Zn<sub>2</sub>CdMg<sub>3</sub>Te<sub>6</sub> (space group P3m1, no. 156) by PBEsol → volume 32 Å3/atom
ordered CdS<sub>0.5</sub>Se<sub>0.5</sub>, atomically thin sheet by SCAN (remark: doubtful) → EA 4.4 eV